hybrid DFT (HSE06) predicts that low cristobalite (SiO2) has a computed band gap of 7.5 eV. Experiment gives SiO2 (phase not stated) a band gap of 9.0 eV (300 K). DFT (r2SCAN) predicts that Mn3Pd6Bi (space group C2/m, monoclinic) has an E_form of -0.4 eV per atom.